r2SCAN+rVV10 with HSE06 band edges predicts that a gold-on-magnesium substitution in tetragonal ordered Mg$_{0.5}$Zn$_{0.5}$Se (space group P-4m2) (an ordered alloy) (remark: a further charge may be stable; this method missed its lab check) has a highest stable charge of 0.00 e and a lowest stable charge of -1 e.
ωB97M-V/C-PCM//B3LYP-D4 gives the aqueous cleavage of the Si-O bond of Si(CH3)3-OH (a cluster model of a low-k organosilicate) by OH⁻ (3 further explicit waters, etchant at 1 mol/L, associative path) (remark: this method missed its lab check) a Gibbs energy barrier at 25 °C (largest rise from the reactants or any minimum reached first) of 74.8 kJ/mol and a log10 of the Eyring rate per bond in s⁻¹ (25 °C, 1 mol/L of etchant) of -0.3.
r2SCAN molecular dynamics predicts that the recoil ejection of AlF from the surface of rearranged form of amorphous Al2O3 with F, then modified (O replaced by 2 F: 5.4 per nm²) (kick along the outward normal to the group AlF as a whole with ligands that it shared with its neighbours, which has 1 Al-O, 3 Al-F and 1 F-Al bonds to the surface and whose Al lies 2.14 Å below the highest atom, 1.11 nm² cell at 0 K, one trajectory after a recoil of 13.33 eV, the departing fragment being the kicked atoms with any ligands that hung on them, less any that have broken away) (remark: a learned potential made the glass) has a kinetic energy of the departing fragment along the normal (at 91.34 fs) of 1.29 eV, a kinetic energy of the departing fragment along the normal (at 117.52 fs) of 0.50 eV and a kinetic energy of the departing fragment along the normal (at 278.93 fs) of 0.69 eV.
PBEsol on HSE06 geometries gives Cd on Si's site in zinc-blende SiGe (space group F-43m) (an ordered alloy, charge 0, spin 1, about C3v symmetry, nucleus: Si with 4 Ge at 2.40 Å, 5.96 Å from the atom with the most spin, mean of 6 alike) (remark: the ground state is unsure; probably depends on the cell's size) a net spin on the atom (in its Voronoi cell) of 0.017 electrons.
RPBE predicts that P diffusion along the coincidence-site-lattice interface between Rh(111) and N-terminated WC-structured TaN(0001) (matched at 16:13 surface cells, rotated by 13.9°, TaN strained by 1.5% and 1.5%) (remark: the same calculation in r2SCAN missed its lab check; an idealized interface) has a segregation energy from its most stable site in bulk Rh (negative if bound) of -1.13 eV.
r2SCAN ΔSCF on r2SCAN+rVV10 geometries gives a surface Hf atom (bonded to 4 O and 2 F, and to O of the adsorbate; 1.0 Å below the adsorbate-free surface's top heavy atom) beside intact adsorbed H2O2 on HfO$_{2}$(001) (monoclinic, fluorinated, bridging F: 7.6 nm⁻²) (coverage 0.95 per nm²) (remark: its lab check passed, but had no case like this; one of several forms of this termination; the surface is metastable, as it has a lower form; its calibration, in a metal, may not carry over; less sure for a transition metal in a compound) a core-level Hf 4f7/2 binding energy (from the vacuum level of the adsorbate-free surface, calibrated to one measured line) of 22.77 eV.
harmonic transition-state theory on RPBE//rev-vdW-DF2 predicts that the reaction SiH$_{4}$* + F* → SiH$_{3}$* + HF* on the Si/Ti-terminated Ti$_{5}$Si$_{3}$(0001) surface (remark: the program warned about an electronic state; a lower path, on which other bonds change too, may exist; a much lower path may exist) has a log10 of the forward rate constant in s⁻¹ (200 °C, per site at unit coverages) of -15.1, a log10 of the forward rate constant in s⁻¹ (300 °C, per site at unit coverages) of -10.1, a log10 of the forward rate constant in s⁻¹ (400 °C, per site at unit coverages) of -6.5 and a log10 of the backward rate constant in s⁻¹ (300 °C, per site at unit coverages) of 7.0.
HSE06 (partly with r2SCAN force constants) + T-matrix and Boltzmann transport predicts that C on O's site in beta-Ga2O3 (space group C2/m) (threefold (two tetrahedral Ga neighbors) O site, charge -1, 1 unpaired electron, no free-carrier scattering, 1e20 defects/cm³, axes b < c < a) (remark: the same calculation in r2SCAN missed its lab check on dopants that give free carriers; the defect's scattering is probably a little low; leaves out scattering by the defect's spin or reorientation) has a lattice thermal conductivity at 300 K (along a) of 11.7 W/(m K), a lattice thermal conductivity at 300 K (along b) of 18.6 W/(m K) and a lattice thermal conductivity at 300 K (perpendicular to a and b) of 15.7 W/(m K).
r2SCAN+rVV10 on rev-vdW-DF2 geometries gives an ordered monolayer of the thiol C11H22S (R-SH → RS* + H*, R = undec-10-enyl, H* on a surface anion) on bare TiO$_{2}$(110) in the rutile structure (2.61 molecules per nm², 1 per cell) (remark: not checked against measurements; sensitive to the slab's thickness; protons moved, so the layer isn't quite the equation's product) a reaction energy per molecule (from the uncoated surface and the gas, negative if favourable) of -1.85 eV.
B3LYP-D4/C-PCM gives Ge(GeH$_{3}$)(OH)$_{2}$-GeH$_{3}$ (Ge cluster model), second transition state of Ge-Ge bond cleavage by HF$_{2}$⁻ in aqueous solution (3 further explicit waters, etchant at 1 mol/L, associative path; at this point: Ge-Ge breaks) a Ge-Ge distance (bond to the leaving group) of 3.573 Å and a magnitude of the imaginary frequency of 70 cm-1.
PBEsol on r2SCAN+rVV10 geometries gives an Si_Hf–V_O pair at the 180° domain wall lying in the (010) plane of the polar o-phase (Pca2₁) of HfO$_{2}$ (with the tetragonal pattern kept and the polar layers in register, charge 0, defect at (0, 0, 0) and (0.25, -0.25, 0.25) of the non-polar parent's cell, 3-fold O site, one defect per 53 Å² of wall, wall moving with oxygen staying in its cation tetrahedron) (remark: not checked against measurements; the defect partly reverses its neighbours; the wall slides freely from some places; only estimated from the clean wall's barrier) a highest overall climb for the wall to pass the defect (easier direction) of 1.030 eV and a highest overall climb for the wall to pass the defect (harder direction) of 1.420 eV.
DFT-r2SCAN gives vacancy-mediated zirconium diffusion in cubic hafnium mononitride (space group Fm-3m) (on Hf's site, paired with a vacancy of Hf) (remark: this method missed its lab check) an activation energy of diffusion at a fixed vacancy concentration of 4.75 eV.
HSE06 on r2SCAN geometries gives a Ga atom (bonded to 4 O at 1.81 to 1.96 Å) (the higher in coupling of 2 such) in amorphous gallium zinc oxide with an atomic Ga:Zn ratio of 2:1 (defect-free, quenched sample 4) (remark: such values missed their lab check; a learned potential made the glass) a quadrupole coupling C_Q of ⁷¹Ga of 26.5 MHz.
r2SCAN+rVV10 gives GaN(0001) with three F for every four top Ga atoms, after adsorption of 7.6 HF per nm² (1.05 nm² cell) (remark: a rebuilt layer, which a real surface needn't reach; the polar slab has an unscreened field) a mean Bader charge (added H bonded to 1 N) of 0.43 e and a mean H-N bond length (added H bonded to 1 N) of 1.022 Å.
HSE06 + transition-state theory with a kT/h prefactor predicts that threefold-coordinated Ge atom bonded to two Ge and one O, close to the GeO$_{2}$/Ge(001) interface (0.9 Å into the Ge from interface 1, total charge 0, reaction: Ge-F + H2O → Ge-OH + HF) (remark: one path at one site in one model; more than one step, with one saddle converged; not checked against measurements) has a log10 of the zero-point-corrected forward rate per second (at 125 °C) of 3.4, a log10 of the zero-point-corrected forward rate per second (at 400 °C) of 7.5, a log10 of the zero-point-corrected reverse rate per second (at 125 °C) of 4.2 and a log10 of the zero-point-corrected reverse rate per second (at 400 °C) of 8.0.
PBEsol ΔSCF on r2SCAN+rVV10 geometries predicts that a Cl atom (in Cl3Si; bonded to Si; one of 3 alike) of reacted SiCl4 (split into Cl3Si (on O) and CH3Cl (with CH3 from the slab, with no bond to the surface)) on (101)-oriented α-cristobalite SiO$_{2}$ with 4.9 × 10¹⁴ surface OCH$_{3}$ groups/cm² (coverage 0.61 per nm²) (remark: its lab check passed, but had no case like this; other products may be lower) has a core-level Cl 2p3/2 binding energy (from the vacuum level of the adsorbate-free surface, calibrated to one measured line) of 205.27 eV.
DFT-PBEsol predicts that Re diffusion along the Σ7 (21-30)[0001] symmetric tilt grain boundary in hcp Ru (remark: the same calculation in r2SCAN missed its lab check) has an energy of the substitutional Re above the most stable state of Re there of 0.00 eV, an energy of the pair of substitutional Re and a vacancy on Ru sites above the most stable state of Re there of 1.31 eV and an energy of the Re interstitial or interstitialcy above the most stable state of Re there of 1.56 eV.
DFT-HSE06 predicts that a tellurium–sulfur defect pair (Te$_{Si}$–S$_{Si}$) in silicon (charge +1, spin 1/2, about Cs symmetry, nucleus: Si with 4 Si at 2.35 to 2.37 Å, 5.87 Å from the atom with the most spin, mean of 2 alike) (remark: probably depends on the cell's size; sensitive to the k-mesh) has a net spin on the atom (in its Voronoi cell) of 0.009 electrons, a net s spin on the atom (in its PAW sphere) of 0.002 electrons and a net p spin on the atom (in its PAW sphere) of 0.001 electrons.
DFT-HSE06 predicts that O_i near the SiO$_{2}$/4H-SiC(1-100) interface (0.0 Å into the 4H-SiC from interface 2, bonded to 1 C + 1 Si at charge +1, bonded to 2 Si at charge -2, Fermi level at the VBM of 4H-SiC, against O2 molecules) (remark: one site in one model; the defect moves or rebonds away from this site; not checked against measurements) has a formation energy (charge -2) of 4.74 eV.
RPBE//rev-vdW-DF2 predicts that Al(CH$_{3}$)$_{2}$ClF* → Al(CH$_{3}$)$_{2}$F* + Cl* on Al/Ru-terminated RuAl(110) (remark: this method puts whole depositions too far uphill; an adsorbate has partly split) has a reaction energy (each species adsorbed separately) of -0.53 eV.
rev-vdW-DF2 predicts that the RhO(a) → Rh(a) + O(a) dissociation step on the Rh(100) facet has a Rh-O distance in the transition state (breaking bond) of 2.47 Å, a magnitude of the transition state's imaginary frequency (rigid slab) of 170 cm-1, a net Bader charge on the adsorbate in the transition state of -0.69 e and a zero-point correction to the forward barrier of -0.03 eV.
HSE06-D3(BJ)//r2SCAN+rVV10 gives the reaction Al(dmae)2* + F* → Al vacancy + AlF(dmae)2(g) (dmae = 2-dimethylaminoethoxide) at a top Al atom (originally bonded to 5 F) on 5-fold site of α-AlF$_{3}$(01-12) (1.92 nm² cell) (remark: not checked against measurements; a state may be metastable) a desorption energy of the etch product of 5.42 eV.
r2SCAN ΔSCF on r2SCAN+rVV10 geometries gives an F atom (in F5W; bonded to W; accepting an H bond from O; one of 4 alike) of the adsorbed product of the step O-H* + WF6 → O-WF5* + HF on hydroxylated rutile SnO$_{2}$(110), 4.7 OH_t and 4.7 OH_b per nm² (coverage 0.78 per nm²) (remark: not checked against measurements; the product may have lower forms) a core-level F 1s binding-energy shift (relative to F bonded to W in gaseous WF6) of -2.39 eV, an initial-state part of the F 1s shift (relative to F bonded to W in gaseous WF6) of -1.30 eV and a final-state (screening) part of the F 1s shift (relative to F bonded to W in gaseous WF6) of -1.09 eV.
DFT-r2SCAN predicts that an H atom (neighbours Ga at 1.56 Å (which has 3 O); nearest O at 2.53 and 2.61 Å) at an O vacancy holding one H (charge +1; as H on metal; the missing O was bonded to 2 Ga and 1 Zn; nearest metals Ga at 1.8 Å, Ga at 2.2 Å, Zn at 2.4 Å, Ga at 2.9 Å and Ga at 3.1 Å) in amorphous gallium zinc oxide with an atomic Ga:Zn ratio of 5:1 (remark: such values missed their lab check, which had only other elements; a learned potential made the glass) has a quadrupole coupling C_Q of ²H of 0.086 MHz and a field-gradient asymmetry η of 0.03.